{"compound": "tetragonal SrYCr2O8", "space_group": "I-4m2, No. 119", "system": "V_O⁰ (site 2 of 2), 36-atom cell", "method": "r²SCAN", "electronic density of states near the Fermi level (within about 0.4 eV) [states/eV per atom]": 0.348, "degree of spin polarisation around EF [%]": 96.91, "total spin magnetic moment of the cell [Bohr magnetons]": 5, "largest atomic spin magnetic moment [Bohr magnetons]": 2.020}
{"compound": "orthorhombic Pd5Ag3", "space_group": "Fmmm, No. 69", "method": "DFT-LDA", "electronic density of states near the Fermi level (within about 0.4 eV) [states/eV per atom]": 0.911}